DFT results

Formula, Space group, Case, Method, Remark, Substitutional site energy at a step-edge Cu position [eV], "Site energy of the solute adsorbed at the step, with a bulk reservoir for the extra copper atom [eV]", Terrace adatom site energy E_site (bulk reference for the extra host Cu atom) [eV]
Cu, No. 225, "solute element Bi at the (100)-oriented free surface, referenced to substitutional Bi on a mid-terrace Cu site in the topmost layer, unreconstructed stepped (9 -1 1) with 11.4 Å terraces and step edges parallel to [011], one Bi every 7.6 Å along the step direction", GGA-PBEsol, not checked against measurements, -0.16, -0.03, 0.30